Computed values

Crystal & Space group & System & Theory & Remark & E$_b$ of interstitial N to the vacancy (no ZPE, E$_b$ > 0 for attraction) [eV] & N–vacancy binding energy (relative to interstitial N, positive for attraction, with r2SCAN ZPE correction) [eV] \\
\hline
TiSi2 & Cmcm & N trapped at a vacancy of Ti, N next to 3 Si and 1 Ti & PBEsol on rescaled r2SCAN geometries & not checked against measurements & 0.88 & 0.88 \\
cubic RuTi & Pm$\bar{3}$m, cubic & bound N–vacancy pair, with the vacancy on the Ti site,, 1 Ru and 4 Ti around N, after a single Ru atom has migrated from its regular site to one normally occupied by Ti & PBEsol on rescaled r2SCAN geometries & not checked against measurements & 0.42 & 0.41 \\